First-principles data

Calculations on the gas-phase dissociative electron attachment e⁻ + YCl3(OMe2) → YCl3⁻ + Me2O with PBE0-D3(BJ)//ωB97X-D3(BJ) (remark: not checked against measurements) yield a minimum energy thermochemically required for the reaction at 0 K of -0.17 eV.
With ωB97M-V//ωB97X-D3(BJ), we obtain for SF3⁻ formation by electron attachment to gas-phase SOF3 with loss of a neutral oxygen atom (remark: not checked against measurements) a minimum energy thermochemically required for the reaction at 0 K of 1.02 eV.
With B2GP-PLYP-D3(BJ)//ωB97X-D3(BJ), we obtain for the gas-phase ion-pair formation e⁻ + PtF5 → PtF4⁺ + F⁻ + e⁻ (remark: not checked against measurements) a minimum energy thermochemically required for the reaction at 0 K of 10.37 eV.
With ωB97M-V//ωB97X-D3(BJ), we obtain for the electron-attachment-induced cleavage of vapor-phase VH4 into neutral VH3 and the atomic hydrogen anion (remark: not checked against measurements) a minimum energy thermochemically required for the reaction at 0 K of 0.86 eV.
Calculations on the gas-phase dissociative electron attachment e⁻ + IrMeCl3 → IrCl3⁻ + CH3 with CCSD(T)//ωB97X-D3(BJ) (remark: not checked against measurements; a ground state's spin is unsure) yield a minimum energy thermochemically required for the reaction at 0 K of -1.19 eV.
Calculations on the gas-phase dissociative ionization e⁻ + AlH3(py) → AlH3⁺ + pyridine + 2 e⁻ (py: pyridine) with PBE0-D3(BJ)//ωB97X-D3(BJ) (remark: not checked against measurements) yield a minimum energy thermochemically required for the reaction at 0 K of 11.51 eV.
With PBE0-D3(BJ)//ωB97X-D3(BJ), we obtain for the gas-phase ion-pair formation e⁻ + SiF4(NMe3) → SiF4⁻ + NMe3⁺ + e⁻ (remark: not checked against measurements) a minimum energy thermochemically required for the reaction at 0 K of 8.27 eV.
With B2GP-PLYP-D3(BJ)//ωB97X-D3(BJ), we obtain for the gas-phase electron-impact dissociative ionization MoCl2Br2 + e⁻ → Br⁺ + MoCl2Br + 2e⁻ (remark: not checked against measurements) a minimum energy thermochemically required for the reaction at 0 K of 14.67 eV.
Calculations on the gas-phase dissociative ionization e⁻ + ZnEt(OtBu) → ZnEt + OtBu⁺ (rearranged) + 2 e⁻ with PBE0-D3(BJ)//ωB97X-D3(BJ) (remark: not checked against measurements) yield a minimum energy thermochemically required for the reaction at 0 K of 9.50 eV.
Calculations on the gas-phase dissociative ionization e⁻ + NbOF → NbO + F⁺ + 2 e⁻ with ωB97M-V//ωB97X-D3(BJ) (remark: not checked against measurements) yield a minimum energy thermochemically required for the reaction at 0 K of 23.29 eV.
With r2SCAN-D4//ωB97X-D3(BJ), we obtain for dissociative ionization of gaseous AlH(OSiH3) to AlH⁺ + SiH3O + 2e⁻ by electron impact (remark: not checked against measurements) a minimum energy thermochemically required for the reaction at 0 K of 12.46 eV.
Calculations on the gas-phase dissociative electron attachment e⁻ + InH2(OSiMe3) → InH(OSiMe3)⁻ + H with B2GP-PLYP-D3(BJ)//ωB97X-D3(BJ) (remark: not checked against measurements) yield a minimum energy thermochemically required for the reaction at 0 K of 0.81 eV.
Calculations on the gas-phase dissociative ionization e⁻ + SiF2I2 → SiFI2⁺ + F + 2 e⁻ with r2SCAN-D4//ωB97X-D3(BJ) (remark: not checked against measurements) yield a minimum energy thermochemically required for the reaction at 0 K of 13.94 eV.
Calculations on the gas-phase dissociative electron attachment e⁻ + GeH(NMe2)2 → Ge(NMe2)2 + H⁻ with B2GP-PLYP-D3(BJ)//ωB97X-D3(BJ) (remark: not checked against measurements) yield a minimum energy thermochemically required for the reaction at 0 K of 0.73 eV.
With r2SCAN-D4//ωB97X-D3(BJ), we obtain for the electron-induced dipolar dissociation of gaseous B(SH)3 into B(SH)2⁺ and SH⁻ (remark: not checked against measurements) a minimum energy thermochemically required for the reaction at 0 K of 8.99 eV.
With ωB97M-V//ωB97X-D3(BJ), we obtain for the gas-phase dissociative ionization e⁻ + MoOCl(OEt) → MoCl(OEt) + O⁺ + 2 e⁻ (remark: not checked against measurements) a minimum energy thermochemically required for the reaction at 0 K of 20.41 eV.
Calculations on the gas-phase ion-pair formation e⁻ + Ir(CO)(CNMe) → Ir(CNMe)⁻ + CO⁺ + e⁻ (CNMe: methyl isocyanide) with B2GP-PLYP-D3(BJ)//ωB97X-D3(BJ) (remark: not checked against measurements; includes a large, rough spin-orbit shift) yield a minimum energy thermochemically required for the reaction at 0 K of 15.27 eV.
Calculations on the reaction MoO(OH)(g) + e⁻ → Mo(OH)⁺(g) + O⁻(g) + e⁻ with ωB97M-V//ωB97X-D3(BJ) (remark: not checked against measurements; unsure, as CCSD(T) disagrees) yield a minimum energy thermochemically required for the reaction at 0 K of 12.43 eV.
With ωB97M-V//ωB97X-D3(BJ), we obtain for the gas-phase dissociative electron attachment e⁻ + GaMe2(NH2) → GaMe(NH2) + CH3⁻ (remark: not checked against measurements) a minimum energy thermochemically required for the reaction at 0 K of 3.24 eV.
With CCSD(T)//ωB97X-D3(BJ), we obtain for the gas-phase dissociative electron attachment e⁻ + OsMe4 → OsMe3⁻ + CH3 (remark: not checked against measurements) a minimum energy thermochemically required for the reaction at 0 K of 1.98 eV.
Calculations on the gas-phase dissociative ionization e⁻ + BCl2(NHtBu) → BCl2⁺ + NHtBu + 2 e⁻ with B2GP-PLYP-D3(BJ)//ωB97X-D3(BJ) (remark: not checked against measurements) yield a minimum energy thermochemically required for the reaction at 0 K of 12.84 eV.
With B2GP-PLYP-D3(BJ)//ωB97X-D3(BJ), we obtain for the gas-phase dissociative ionization e⁻ + Sn(OH)(OiPr) → Sn(OiPr)⁺ + OH + 2 e⁻ (remark: not checked against measurements) a minimum energy thermochemically required for the reaction at 0 K of 10.30 eV.
Calculations on the gas-phase dissociative electron attachment e⁻ + MoCl2Br → MoClBr⁻ + Cl with PBE0-D3(BJ)//ωB97X-D3(BJ) (remark: not checked against measurements) yield a minimum energy thermochemically required for the reaction at 0 K of 1.45 eV.
Calculations on the gas-phase electron-impact dissociative ionization PCl2(SH) + e⁻ → Cl⁺ + PCl(SH) + 2e⁻ with PBE0-D3(BJ)//ωB97X-D3(BJ) (remark: not checked against measurements) yield a minimum energy thermochemically required for the reaction at 0 K of 16.19 eV.
Calculations on the gas-phase dissociative ionization e⁻ + GaMe2(OSiH3) → GaMe2 + SiH3O⁺ (rearranged) + 2 e⁻ with B2GP-PLYP-D3(BJ)//ωB97X-D3(BJ) (remark: not checked against measurements) yield a minimum energy thermochemically required for the reaction at 0 K of 11.13 eV.
With CCSD(T)//ωB97X-D3(BJ), we obtain for the reaction SnCl(NH2)3(g) + e⁻ → Sn(NH2)3⁺(g) + Cl⁻(g) + e⁻ (remark: not checked against measurements; a structure keeps a stray imaginary mode) a minimum energy thermochemically required for the reaction at 0 K of 7.02 eV.
Calculations on GeH2⁻ formation from gaseous GeH2(AsH3) by electron-induced dipolar dissociation with loss of AsH3⁺ with ωB97M-V//ωB97X-D3(BJ) (remark: not checked against measurements) yield a minimum energy thermochemically required for the reaction at 0 K of 9.30 eV.
With B2GP-PLYP-D3(BJ)//ωB97X-D3(BJ), we obtain for NbOBr2⁻ formation by electron attachment to gas-phase NbOBr3 with loss of a neutral bromine atom (remark: not checked against measurements) a minimum energy thermochemically required for the reaction at 0 K of 1.81 eV.
With ωB97M-V//ωB97X-D3(BJ), we obtain for the gas-phase ion-pair formation e⁻ + LaCl3(OMe2) → LaCl3⁻ + Me2O⁺ + e⁻ (remark: not checked against measurements) a minimum energy thermochemically required for the reaction at 0 K of 9.59 eV.
Calculations on the gas-phase dissociative electron attachment e⁻ + SiCl2(OEt) → SiCl(OEt)⁻ + Cl with PBE0-D3(BJ)//ωB97X-D3(BJ) (remark: not checked against measurements) yield a minimum energy thermochemically required for the reaction at 0 K of 2.31 eV.
With ωB97M-V//ωB97X-D3(BJ), we obtain for the gas-phase reaction e + In(SiH3)3 → SiH3⁺ + In(SiH3)2 + 2e (remark: not checked against measurements) a minimum energy thermochemically required for the reaction at 0 K of 10.62 eV.
With B2GP-PLYP-D3(BJ)//ωB97X-D3(BJ), we obtain for the electron-induced dipolar dissociation of gaseous Y(SiH3)3 into Y(SiH3)2⁺ and SiH3⁻ (remark: not checked against measurements; a ground state's spin is unsure) a minimum energy thermochemically required for the reaction at 0 K of 7.28 eV.